Calculated properties

3C-SiC, Li_Si, charge state 0, 3 unpaired spins | HSE06 (partly with r2SCAN force constants) + T-matrix and Boltzmann transport (remark: the same calculation in r2SCAN missed its lab check; leaves out scattering by the defect's spin or reorientation; may not be converged in the phonon mesh; the change in the bonds probably reaches beyond the atoms calculated; from a small supercell, whose images affect the defect strongly) | threshold defect concentration (lowering the lattice thermal conductivity at 300 K by 10%): 4.1e+18 cm⁻³ | threshold defect concentration (lowering the lattice thermal conductivity at 300 K by 50%): 6.6e+19 cm⁻³
cubic BAs [F-43m], Sn on B's site, charge +1, no free-carrier scattering | HSE06 (partly with r2SCAN force constants) + T-matrix and Boltzmann transport (remark: the same calculation in r2SCAN missed its lab check on dopants that give free carriers; from a small supercell, whose images affect the defect strongly) | threshold defect concentration (lowering the lattice thermal conductivity at 300 K by 10%): 4.4e+17 cm⁻³ | threshold defect concentration (lowering the lattice thermal conductivity at 300 K by 50%): 4.8e+18 cm⁻³